When bcc Mo Σ17 (1 -5 5)/(-7 -1 1) asymmetric grain boundary (61.9°) with interstitial C (number 41 of 64 candidate sites, most stable first, ranked by a machine-learned force field, solute areal density 0.71 nm⁻²) is calculated with RPBE (remark: not checked against measurements; may depend on the cell's size), the energy change on moving the solute from its most stable site in bulk Mo to this site (negative if bound) is -0.63 eV.